{"compound": "Te-I", "system": "titanium interstitial defect, at the chemical-potential limit giving the lowest formation energy, Δμ(Ti) = -2.5 eV (elemental reference)", "method": "r2SCAN+rVV10 with HSE06 band edges", "remark": "an unsure finite-size correction; a lower state may be missing; not checked against measurements", "formation energy at the VBM for charge state +3 [eV]": 1.56, "formation energy at the VBM for charge state +2 [eV]": 1.61, "formation energy at the VBM for charge state +1 [eV]": 1.89, "formation energy (E_F = E_g/2) [eV]": 2.20}
{"compound": "zinc-blende InSb", "space_group": "F-43m", "system": "chromium interstitial defect, at the chemical-potential limit giving the lowest formation energy, Δμ(Cr) = 0 eV (elemental reference)", "method": "r2SCAN+rVV10 with HSE06 band edges", "remark": "an unsure finite-size correction; a lower state may be missing; not checked against measurements", "formation energy at the VBM for charge state +1 [eV]": 0.93, "formation energy (E_F = E_g/2) [eV]": 1.11}